DFT results

When SrGeTeO6 (P312) is calculated with HSE06, the theoretical electronic band gap is 5.18 eV.

When La2Zn5Sn (Cmcm) is calculated with r2SCAN, the theoretical electronic band gap is 0.00 eV.

When CuAl₅Te₈ (P4̄2m, No. 111) is calculated with HSE06, the theoretical electronic band gap is 1.61 eV.

We ran HSE06 on NaMnF₄ (P2₁/c, No. 14) and found that its theoretical electronic band gap is 4.16 eV.

We ran DD-RSH-CAM with spin-orbit coupling on Os₂Ge₃ (P4̄c2, No. 116) and found that its theoretical electronic band gap is 1.01 eV.

When Ba(BF₄)₂ (C2/m, No. 12) is calculated with HSE06, the theoretical electronic band gap is 10.59 eV.

When AgAlCr₄Se₈ (F4̄3m, No. 216) is calculated with HSE06, the theoretical electronic band gap is 1.35 eV.

When Ba3Si6O12N2 (P-3) is calculated with HSE06, the theoretical electronic band gap is 6.34 eV. When it is measured, the optical gap is 5.25 eV (powder, Tauc plot with exponent 1/2, diffuse reflectance).

We ran DD-RSH-CAM with spin-orbit coupling on Ca₂Sn₃O₈ (C2/m, No. 12) and found that its theoretical electronic band gap is 6.03 eV.

When CuPN2 (I-42d) is calculated with HSE06, the theoretical electronic band gap is 3.27 eV.

We ran r2SCAN on HgTl₂O (R3m, No. 160) and found that its theoretical electronic band gap is 0.85 eV.

We ran HSE06 on ZnGa₄As₄S (R3m, No. 160) and found that its theoretical electronic band gap is 1.50 eV.